When a bilayer of α-In2Se3-type In2S3 (fourfold side up) on α-In2Se3-type In2S3 (fourfold side down) sliding from AbBcA BaCcB to AbBcA CbAaC stacking (under a vertical pressure of 8 GPa, sites lettered from the bottom, anions in capitals) is calculated with r²SCAN+rVV10 (remark: not checked against measurements; a layer's own planes slip at some shifts, so it may keep its form only by symmetry), the lattice constant (fixed at the lone layer's) is 3.868 Å, the change in the electrostatic potential step (vacuum above minus below) is -16.1 mV and the switchable 2D polarization (half the magnitude of the change in the vertical dipole per area) is 0.071 pC/m. We ran r²SCAN+rVV10 on an antiparallel bilayer of GaSe-type AlSe on GaSe sliding from AbbA BaaB to AbbA CbbC stacking (stacking listed bottom to top, anions in uppercase, layers strained to a common in-plane lattice constant) (remark: not checked against measurements) and found that its lattice constant is 3.746 Å, its biaxial strain of the GaSe layer is -0.13 %, its biaxial strain of the GaSe-type AlSe layer is 0.13 %, its change in the electrostatic potential step (vacuum above minus below) is 16.9 mV, its switchable 2D polarization (half the magnitude of the change in the vertical dipole per area) is 0.075 pC/m and its interlayer binding energy (in AbbA BaaB stacking) is 14.45 meV/Å².